DFT results

1. cubic NiSi2 (space group No. 225), randomly located nitrogen interstitial defects (N_i), 5.8 for every 100 atomic sites of the perfect crystal: PBEsol (remark: not fully relaxed) shortest N–N distance 2.62 Å, shortest N–Ni distance 1.83 Å, shortest N–Si distance 1.68 Å, shortest Ni–Ni distance 2.71 Å, shortest Ni–Si distance 2.14 Å, shortest Si–Si distance 2.38 Å